Simulation summary

Calculations on Ag13Ga2 (#2) with r²SCAN yield a magnetic moment per atom of 0.00 μB per atom. Calculations on RbCrSe2 (R3m) with r2SCAN+rVV10 (remark: the magnetic order is undecided) yield a magnetic moment per atom of 0.75 μB per atom. Calculations on Ag2GeSeS2 (#36) with HSE06+D3 yield a magnetic moment per atom of 0.00 μB per atom. With r2SCAN+U, we obtain for Ca8La8Mn7Fe8HfO48 (#1) a magnetic moment per atom of 0.76 μB per atom. Calculations on hexagonal close-packed technetium with r²SCAN yield a magnetic moment per atom of 0.00 μB per atom. With r²SCAN, we obtain for Sr2NiSi (Amm2) (remark: the magnetic order is undecided) a magnetic moment per atom of 0.00 μB per atom. With HSE, we obtain for CuGaSnSe4 (#82) a magnetic moment per atom of 0.00 μB per atom. Calculations on Ta2Au (P42/mnm) with r²SCAN yield a magnetic moment per atom of 0.00 μB per atom.